monoclinic Au2Pt7Sr3 (C2/m), Ag substitutional on Au (AgAu), 1 out of 6; HSE06; N(E) within ~0.4 eV of E_F 0.401 states/eV per atom